DFT results

Task: estimate the PBEsol+D3(BJ) result for a nanosheet of In₃Ga₃SeTe₅ (Cm) (1 monolayer) (remark: doubtful).
Answer: electron affinity 3.76 eV